Computed values

Formula	Space group	Case	Method	Remark	Result
Cd4HgSe5	I-4	-	PET-OMAD-S (machine-learned potential)	-	bulk modulus B0 51 GPa
C2 Y3	R-3m, No. 166	-	r2SCAN+D3(BJ)	-	theoretical VBM–CBM gap 0.00 eV
Nb1 O6 Rb2 Ta1	R3m, No. 160	-	TASK	-	theoretical smallest direct gap 3.139 eV
Au1 S2 V1	R-3m, No. 166	-	DFT-PBEsol	-	single-crystal elastic constant C13 93.07 GPa; single-crystal elastic constant C33 388.7 GPa; single-crystal elastic constant C44 32.70 GPa; VRH Poisson's ratio 0.299; polycrystalline longitudinal sound velocity 4.839 km/s; shear sound speed (polycrystalline) 2.591 km/s
Al2 I1 Na1 S3	Cm, No. 8	(001) biaxial strain, ε = -1.5%	DFT-r2SCAN	-	E_strain 2.687 meV atom⁻¹; average in-plane stress (tensile positive) -1.105 GPa
Ba1 Hf1 P2 Rh1	F222, No. 22	-	r2SCAN-L	-	V/N 22.1 Å³ per atom
Co1 Nb1 Ti4	P4/mmm, No. 123	-	DFT-PBEsol	-	theoretical VBM–CBM gap 0.00 eV
SnFe3Ge2	P6/mmm	-1.5% uniaxial strain along [11-20], other dimensions held	DFT-PBEsol	-	net magnetic moment μ 0.56 μ_B/atom
Fe1 Ir3	I4/mmm, No. 139	-	DFT-PBEsol	-	net magnetic moment μ 0.64 μ_B/atom
Ge1 O4 Pb1	P21/c, No. 14	-	DFT-HSE06	doubtful	hole effective mass (harmonic mean over directions) 2.010 m₀
Lu1 O7 Sc1 Si2	C2, No. 5	-	DFT-PBEsol	-	CBM effective mass 2.08 m₀
Cd2 Hg1 Te4 Zn1	Pmm2, No. 25	-	DFT-PBEsol	-	hole effective mass (harmonic mean over directions) 0.084 m₀; modulus of rigidity (Hill average) 15.94 GPa; polycrystalline Young's modulus (Hill) 42.60 GPa; VRH Poisson's ratio 0.336; polycrystalline longitudinal sound velocity 3.181 km/s
Bi2 Hg1 Li2 Mg1	P-4m2, No. 115	-	SOGGA	-	V/N 25.8 Å³ per atom
MoTa2W3	P2/m	-	DFT-PBEsol	-	ΔEf -0.09 eV atom⁻¹
Mg2LiGaS4	I-42m	-	DFT-r2SCAN	-	CBM effective mass 0.33 m₀
PdCu2	C2/m	at 8 GPa	r2SCAN+D3(BJ)	-	DOS within ~0.2 eV of EF 0.299 states/eV per atom